When Fe$_5$Si (010) (#65) (slab thickness = 5.9 Å) is calculated with N12 (remark: doubtful: it includes the strain energy of another functional's geometry), the surface energy per unit area is 3.04 J m-2. We ran PBEsol on the (010) surface of Sr2IrGa2 (C2/m) (4.3 Å film) and found that its surface energy per unit area is 0.71 J m-2.